crystal  symmetry  method  E_f [eV per atom]
tantalum beryllium carbide Ta₄Be₂C₅  P3̄m1, No. 164  r²SCAN  -0.55
InGeSiP  R3m, No. 160  r²SCAN+rVV10  -0.15